Computed values

[RPBE//rev-vdW-DF2] reaction Mo(N(CH3)2)* → Mo(CH3NCH2)* + H* on Si-terminated Mo3Si(110) (remark: the barrier may be too low, as DFT didn't follow the whole path): activation energy from the adsorbed reactant = 0.63 eV
[r2SCAN] Si3Ge (P-4m2) with Bi on 4.17% of the Si sites (1.5×10²¹ cm⁻³), ordered alloy, periodic array of neutral dopants, site beside 2 Si and 2 Ge, at the undoped r2SCAN lattice, site symmetry mm2, no spin-orbit coupling (remark: not checked against measurements; another form is close in energy, and other methods may prefer it): energy of the conduction valley at 0.33 of the way from Γ to Z relative to the band edge (undoped host) = 0.189 eV, change on doping in the energy of the conduction valley at 0.33 of the way from Γ to Z relative to the band edge = -0.091 eV
[r2SCAN + T-matrix and Boltzmann transport] AlN (aluminum nitride), Y on the Al site, neutral, 1e20 defects/cm³, 300 K, relaxation-time approximation (remark: this method missed its lab check): 50% accumulation frequency of the lattice thermal conductivity = 6.1 THz, phonon mean free path at 50% cumulative thermal conductivity = 78 nm
[rev-vdW-DF2//r2SCAN+rVV10] clean W(110), inhibitor layer of trichloro(propyl)silane (bound by Si(nPr)Cl3 → SiC3H7* + 3 Cl*), 1.48 nm² cell (remark: r2SCAN+rVV10 missed its lab check on layers' densities and losses; its electronic state is in doubt): stepwise reaction energy per added molecule for a coverage increase from 1.3 to 2 molecules/nm² = -3.39 eV
[rev-vdW-DF2] reaction SiN(C(CH3)(NCH(CH3)2))(CH(CH3)2)* → iPr-amd* + Si* on Cu(111), iPr-amd: N,N'-diisopropylacetamidinate (remark: this method missed its lab check): activation energy from the adsorbed reactant = 0.85 eV
[r2SCAN+rVV10] pristine NiSi(010) in the Pnma setting with b as the smallest lattice parameter, F atom (bonded to C; one of 2 alike) of intact adsorbed CF2, coverage 0.89 per nm² (remark: the thin slab distorts; the surface is metastable, as it has a lower form; at best metastable, as a reacted form is lower; a bond of the surface opens): bonded F–C distance = 1.35 angstrom, height along the surface normal, measured from the adsorbate-free slab's topmost heavy atom = 2.4 angstrom
[r2SCAN on HSE06 geometries] diamond-cubic Ge [Fd-3m], B on Ge's site next to a vacancy of Ge, at the measured lattice, charge 0, spin 1/2, about Cs symmetry, nucleus: Ge with 3 Ge at 2.45 to 2.47 Å, with the most spin (remark: sensitive to the k-mesh): local spin population from Voronoi analysis = 0.415 electrons
[harmonic transition-state theory on rev-vdW-DF2] the reaction H2O* → OH* + H* on Si-terminated CoSi2(111) (remark: this method missed its lab check on barriers): log₁₀ of the forward rate constant kf (s⁻¹) at 200 °C = 10.0, log₁₀ of the forward rate constant kf (s⁻¹) at 300 °C = 10.4, log₁₀ of the forward rate constant kf (s⁻¹) at 400 °C = 10.6, 300 °C reverse rate constant per site at unit coverages, log10(k/s⁻¹) = 3.5, log10 γ at 300 °C, γ = reaction probability per gas-surface collision = -2.1
[PBEsol] a single Cu adatom on Si(100)-(2×1), with one NH2 and one H on each dimer, and every NH2 on the same side of the row, unreacted with the surface (remark: the same calculation in r2SCAN+rVV10 missed its lab check; an atom lies within the surface): energy released on adsorbing a free atom from vacuum (positive if exothermic) = 2.61 eV
[ωB97M-V/SMD//B3LYP-D4] H3PO4-promoted Si–N hydrolysis of the silicon nitride model cluster Si(NH2)2F-N(SiH3)2 in water, 3 further explicit waters, etchant at 1 mol/L, associative path (remark: this method missed its lab check; ωB97M-V's Si-N barriers are far below those from measured etch rates): gas-phase electronic energy component of the Gibbs free energy of activation at 25 °C = -80.1 kJ/mol, contribution of implicit solvation to the free energy of activation at 25 °C = 35.9 kJ/mol, zero-point energy contribution to the Gibbs free energy of activation at 25 °C = 13.7 kJ/mol, thermal enthalpy term in the activation free energy at 25 °C = -0.3 kJ/mol, entropic component of the activation free energy (−TΔS, 25 °C) = 56.9 kJ/mol
[rev-vdW-DF2//r2SCAN+rVV10] initially bare Pt(111), after adsorbing 7.5 O per nm², reaction O(g) → O(surface), 0.80 nm² cell (remark: r2SCAN+rVV10 missed its lab check; a rebuilt layer, which a real surface needn't reach; r2SCAN+rVV10's magnetism here may be an artefact): mean ΔE_rxn from zero up to this coverage = -4.12 eV
[RPBE//r2SCAN+rVV10] Rh(111) + 6.0 Cl nm⁻² (terrace), etch step *RhCl2 + *Cl → RhCl3(g) (the Rh is an adatom, and takes Cl from the terrace), 0.99 nm² cell (remark: not checked against measurements; its electronic state is in doubt; r2SCAN+rVV10's magnetism here may be an artefact; the open-shell product is less sure): E_des of the gaseous product = 1.35 eV, product desorption energy, starting from its lowest-energy adsorption mode found = 1.47 eV